Computed values

tetragonal Hf<sub>0.5</sub>Zr<sub>0.5</sub>O<sub>2</sub>:Al,Ta (P42/nmc, 6.25% Al and 6.25% Ta relative to all cations) (on a (001) polar-phase template at 0% epitaxial strain, in its own energetically favored orientation, one Hf<sub>14</sub>Zr<sub>14</sub>Al<sub>2</sub>Ta<sub>2</sub>O<sub>64</sub> quasirandom configuration) was studied in r2SCAN+rVV10 (remark: the tetragonal cell is distorted, and is tetragonal only on average), where its effective coordination number of Ta equals 5.9, its mean interatomic distance from Ta to its bonded neighbors equals 2.002 Å, its effective coordination number of O equals 3.0 and its mean interatomic distance from O to its bonded neighbors equals 2.090 Å.